[HSE06 + transition-state theory with a kT/h prefactor] near-interface N dangling bond with mixed back bonds (two Si, one Ga) for Si3N4 on polar-oriented Al0.25Ga0.75N, 1.4 Å into the amorphous Si3N4 from interface 1, the metal face, (0001), of Al0.25Ga0.75N against Si3N4, total charge 0, reaction: N-H + H′2 → N-H′ + HH′ (remark: one path at one site in one model; not checked against measurements): log10 of the forward rate constant (s⁻¹) from the ZPE-corrected barrier at 125 °C = -7.9, log10 of the forward rate constant (s⁻¹) from the ZPE-corrected barrier at 400 °C = 0.8, zero-point-corrected log10 of the reverse reaction rate in s⁻¹ at 125 °C = -7.9, zero-point-corrected log10 of the reverse reaction rate in s⁻¹ at 400 °C = 0.8
[r2SCAN+rVV10 + transition-state theory with a kT/h prefactor] near-interface Ga dangling bond with three As back-bonds at Al2O3/In0.5Ga0.5As(110), 1.2 Å into the In0.5Ga0.5As from interface 1, the upper (110) face of In0.5Ga0.5As against Al2O3, total charge 0, reaction: Ga-H + H2O → Ga-OH + H2 (remark: one path at one site in one model; not checked against measurements): log10 of the forward rate constant (s⁻¹) from the ZPE-corrected barrier at 125 °C = 3.6, log10 of the forward rate constant (s⁻¹) from the ZPE-corrected barrier at 400 °C = 7.6
[r2SCAN+rVV10 + transition-state theory with a kT/h prefactor] a Si dangling bond (backed by three Si) near the interface of SiO2 on Si(001) (model 3), 0.8 Å into the Si from interface 2, total charge 0, reaction: Si• + HF → Si-F + H (remark: one path at one site in one model; the released atom ends up bonded, not free; not checked against measurements): log10 of the forward rate constant (s⁻¹) from the ZPE-corrected barrier at 125 °C = 1.9, log10 of the forward rate constant (s⁻¹) from the ZPE-corrected barrier at 400 °C = 6.7
[HISS + transition-state theory with a kT/h prefactor] a Si dangling bond (backed by three Si) near the interface of HfSiO4 on Si(001), 0.5 Å into the Si from interface 2, the lower (001) face of Si against HfSiO4, total charge 0, reaction: Si-H + H′2 → Si-H′ + HH′ (remark: one path at one site in one model; the same calculation in HSE06 missed its lab check): log10 of the forward rate constant (s⁻¹) from the ZPE-corrected barrier at 125 °C = -20.0, log10 of the forward rate constant (s⁻¹) from the ZPE-corrected barrier at 400 °C = -6.3, zero-point-corrected log10 of the reverse reaction rate in s⁻¹ at 125 °C = -20.5, zero-point-corrected log10 of the reverse reaction rate in s⁻¹ at 400 °C = -6.6
[HSE06 + transition-state theory with a kT/h prefactor] regular Sn-O bond near the interface of amorphous SiO2 on rutile SnO2(101), 0.8 Å into the rutile SnO2 from interface 1, total charge 0, reaction: Sn-O + H2 → Sn-H + H-O (remark: one path at one site in one model; the bonds that change differ from those named; not checked against measurements): log10 of the forward rate constant (s⁻¹) from the ZPE-corrected barrier at 125 °C = 5.9, log10 of the forward rate constant (s⁻¹) from the ZPE-corrected barrier at 400 °C = 9.0, zero-point-corrected log10 of the reverse reaction rate in s⁻¹ at 125 °C = -6.4, zero-point-corrected log10 of the reverse reaction rate in s⁻¹ at 400 °C = 1.7
[HISS + transition-state theory with a kT/h prefactor] Si dangling bond (backed by one Ge, one O and one Si) near the interface of HfO2/SiO2 on Si0.5Ge0.5(001) strained to Si, 0.4 Å into the Si0.5Ge0.5 from interface 4, the lower (001) face of Si0.5Ge0.5 against SiO2, total charge 0, reaction: Si• + H2O → Si-OH + H (remark: one path at one site in one model; the molecule starts bonded to another atom; the released atom ends up bonded, not free; not checked against measurements): log10 of the forward rate constant (s⁻¹) from the ZPE-corrected barrier at 125 °C = -4.6, log10 of the forward rate constant (s⁻¹) from the ZPE-corrected barrier at 400 °C = 2.8
[r2SCAN + transition-state theory with a kT/h prefactor] an O vacancy near the interface of orthorhombic HfO2(100) on amorphous SiO2, 5.8 Å into the orthorhombic HfO2 from interface 1, total charge +1, reaction: H in the O vacancy → the vacancy + H on a nearby anion (remark: one path at one site in one model; not checked against measurements): log10 of the forward rate constant (s⁻¹) from the ZPE-corrected barrier at 125 °C = -24.8, log10 of the forward rate constant (s⁻¹) from the ZPE-corrected barrier at 400 °C = -9.2
[HSE06 + transition-state theory with a kT/h prefactor] regular C-C bond site near the 4H-SiC/SiO2 interface (polar (0001)/(000-1) faces, model 4), 1.1 Å into the 4H-SiC from interface 1, the Si face, (0001), of 4H-SiC against SiO2, total charge 0, reaction: C-C + H2S → C-SH + H-C (remark: one path at one site in one model; an end point may not be fully relaxed; more than one step, with one saddle converged; not checked against measurements): log10 of the forward rate constant (s⁻¹) from the ZPE-corrected barrier at 125 °C = -25.8, log10 of the forward rate constant (s⁻¹) from the ZPE-corrected barrier at 400 °C = -9.7
[HISS + transition-state theory with a kT/h prefactor] a Ga dangling bond (backed by three N) near the interface of SiO2 on the polar faces of GaN, 0.7 Å into the GaN from interface 1, the Ga face, (0001), of GaN against SiO2, total charge 0, reaction: among the atoms of Ga-H + NH3, a step that breaks Ga-H and N-H and forms Ga-N and H-H (remark: one path at one site in one model; a more direct path may be much lower; not checked against measurements): log10 of the forward rate constant (s⁻¹) from the ZPE-corrected barrier at 125 °C = -7.2, log10 of the forward rate constant (s⁻¹) from the ZPE-corrected barrier at 400 °C = 1.3, zero-point-corrected log10 of the reverse reaction rate in s⁻¹ at 125 °C = 8.6, zero-point-corrected log10 of the reverse reaction rate in s⁻¹ at 400 °C = 10.6
[RPBE + transition-state theory with a kT/h prefactor] near-interface N DB (backed by 2 Si) in the SiO2/Si3N4 stack, 2.8 Å into the amorphous Si3N4 from interface 2, total charge 0, reaction: N-H → bare N + H on a nearby anion (remark: one path at one site in one model; no saddle lies above both ends; not checked against measurements): log10 of the forward rate constant (s⁻¹) from the ZPE-corrected barrier at 125 °C = -1.8, log10 of the forward rate constant (s⁻¹) from the ZPE-corrected barrier at 400 °C = 4.5
[HISS + transition-state theory with a kT/h prefactor] oxygen vacancy near the a-SiO2/β-Ga2O3(-201) interface, 2.9 Å into the β-Ga2O3 from interface 1, total charge +1, reaction: H in the O vacancy → the vacancy + H on a nearby anion (remark: one path at one site in one model; not checked against measurements): log10 of the forward rate constant (s⁻¹) from the ZPE-corrected barrier at 125 °C = -15.5, log10 of the forward rate constant (s⁻¹) from the ZPE-corrected barrier at 400 °C = -3.7, zero-point-corrected log10 of the reverse reaction rate in s⁻¹ at 125 °C = -4.9, zero-point-corrected log10 of the reverse reaction rate in s⁻¹ at 400 °C = 2.6
[RPBE + transition-state theory with a kT/h prefactor] •Si≡Si3 defect near the HfO2/Si(001) interface, 0.6 Å into the Si from interface 1, the upper (001) face of Si against HfO2, total charge 0, reaction: Si-H + H2O → Si-OH + H2 (remark: one path at one site in one model; not checked against measurements): log10 of the forward rate constant (s⁻¹) from the ZPE-corrected barrier at 125 °C = -5.4, log10 of the forward rate constant (s⁻¹) from the ZPE-corrected barrier at 400 °C = 2.3, zero-point-corrected log10 of the reverse reaction rate in s⁻¹ at 125 °C = -6.1, zero-point-corrected log10 of the reverse reaction rate in s⁻¹ at 400 °C = 1.9
[RPBE + transition-state theory with a kT/h prefactor] a Ge dangling bond (backed by three Ge) near the interface of HfO2 on Ge(001), 0.7 Å into the Ge from interface 2, the lower (001) face of Ge against HfO2, total charge 0, reaction: Ge-H → bare Ge + H in a nearby bond (remark: one path at one site in one model; not checked against measurements): log10 of the forward rate constant (s⁻¹) from the ZPE-corrected barrier at 125 °C = -5.4, log10 of the forward rate constant (s⁻¹) from the ZPE-corrected barrier at 400 °C = 2.3, zero-point-corrected log10 of the reverse reaction rate in s⁻¹ at 125 °C = 8.4, zero-point-corrected log10 of the reverse reaction rate in s⁻¹ at 400 °C = 10.5
[HSE06 + transition-state theory with a kT/h prefactor] host-network oxygen near the interface of a-In3GaZn2O8 covered by a-Al2O3, 2.0 Å into the amorphous Al2O3 from interface 1, total charge +1, reaction: O-H → H on another O, sought towards the channel's middle (remark: one path at one site in one model; not checked against measurements): log10 of the forward rate constant (s⁻¹) from the ZPE-corrected barrier at 125 °C = -0.3, log10 of the forward rate constant (s⁻¹) from the ZPE-corrected barrier at 400 °C = 5.3, zero-point-corrected log10 of the reverse reaction rate in s⁻¹ at 125 °C = -4.3, zero-point-corrected log10 of the reverse reaction rate in s⁻¹ at 400 °C = 3.0
[r2SCAN + transition-state theory with a kT/h prefactor] Si dangling bond (backed by one Ge, one O and one Si) near the interface of HfO2/SiO2 on Si0.75Ge0.25(001) strained to Si, 0.6 Å into the Si0.75Ge0.25 from interface 1, the upper (001) face of Si0.75Ge0.25 against SiO2, total charge -1, reaction: Si-H + H in a bond of the channel → bare Si + H2 (remark: one path at one site in one model; the bonds that change differ from those named; only one step of a longer route, starting from an intermediate; the same calculation in HSE06 missed its lab check): log10 of the forward rate constant (s⁻¹) from the ZPE-corrected barrier at 125 °C = 0.4, log10 of the forward rate constant (s⁻¹) from the ZPE-corrected barrier at 400 °C = 5.7, zero-point-corrected log10 of the reverse reaction rate in s⁻¹ at 125 °C = 4.6, zero-point-corrected log10 of the reverse reaction rate in s⁻¹ at 400 °C = 8.2